DFT results

- PdRh₂Mo in Pmmn: r2SCAN density of states at the Fermi level 0.72 per eV per atom
- Ni₂ThGe₂ in I4/mmm: r2SCAN density of states at the Fermi level 0.50 per eV per atom
- Sn₃Ag₂Ca₂ in Cmcm: r2SCAN density of states at the Fermi level 0.35 per eV per atom
- ScBaB₁₂ in Fm3̄m: r2SCAN density of states at the Fermi level 0.10 per eV per atom
- Rh₅Co in Pmmm: r2SCAN density of states at the Fermi level 1.28 per eV per atom
- TaNbV2Ni2 in Amm2: r2SCAN density of states at the Fermi level 0.85 per eV per atom
- Ag₂Rh₃Sr₈ in Cmmm: r2SCAN density of states at the Fermi level 0.41 per eV per atom
- AgYGe₂ in P2₁/m: r2SCAN density of states at the Fermi level 0.19 per eV per atom
- NiCuSe₂ in P1̄: r2SCAN density of states at the Fermi level 0.56 per eV per atom
- Fe₂Y₃Ge₄ in C2/m: r2SCAN density of states at the Fermi level 0.45 per eV per atom
- La3Au4Zn2 in Amm2: r2SCAN density of states at the Fermi level 0.64 per eV per atom
- Ru₂NiHf₃ in P4/mmm: r2SCAN density of states at the Fermi level 0.40 per eV per atom
- Ag₃BO₃ in R32: r2SCAN density of states at the Fermi level 0.14 per eV per atom
- GaZn₃Ag₄Ca₂ in P4̄m2: r2SCAN density of states at the Fermi level 0.47 per eV per atom
- SnGa₂Ag₂ in P4/mbm: r2SCAN density of states at the Fermi level 0.36 per eV per atom
- PdTbSb₂ in P4/nmm: r2SCAN density of states at the Fermi level 0.55 per eV per atom